{"formula": "WSi2", "sg": "P6_3/mmc", "xc": "HSE06+D3", "net magnetic moment [μB/atom]": 0.00}
{"formula": "AlO2H", "sg": "R-3m", "xc": "DFT-r2SCAN", "net magnetic moment [μB/atom]": 0.00}